DFT results

Task: estimate the r²SCAN result for a regular C-C bond with added H and OH near the interface of SiO2 on the polar faces of 4H-SiC (model 4) (1.1 Å into the 4H-SiC from interface 1, the Si face, (0001), of 4H-SiC against SiO2) (remark: one site in one model; a lower structure may be missing; the passivant doesn't stay bonded at the defect; the defect moves or rebonds away from this site; its depth differs with its charge; the same calculation in HSE06 missed its lab check).
Answer: thermodynamic transition level ε(0/-1) relative to the 4H-SiC valence band maximum 1.51 eV and thermodynamic transition level ε(-1/-2) relative to the 4H-SiC valence band maximum 2.31 eV